In3Al2Ga2N2As5 (Cm)
functional: DFT-PBEsol
average volume per atom: 20.8 Å³/atom

ScCuPb (P-62m), biaxially strained by +1.6% in the (10-10) plane
functional: PET-MAD-S 1.6 (machine-learned potential)
average volume per atom: 20.2 Å³/atom

Nb5B6 (Cmmm), biaxially strained by -0.5% in the (001) plane
functional: DFT-PBEsol
average volume per atom: 10.5 Å³/atom

ordered Hf0.5Zr0.5Mn2 (F-43m), moments aligned in the same direction
functional: DFT-PBEsol
average volume per atom: 13.7 Å³/atom

HfScLiCuSn4 (Pmm2)
functional: DFT-PBEsol
average volume per atom: 19.8 Å³/atom

V5Ga4 (I4/mmm), +0.75% biaxial strain in the (001) plane
functional: DFT-PBEsol
average volume per atom: 14.0 Å³/atom

Tl2VI5Br (I4mm)
functional: DFT-r2SCAN
average volume per atom: 36.7 Å³/atom

Mn2Ni2PdCu (I4/mmm), 56% unlike-species pairs, I4/mmm ordering
functional: PET-OMat-S (machine-learned potential)
average volume per atom: 12.8 Å³/atom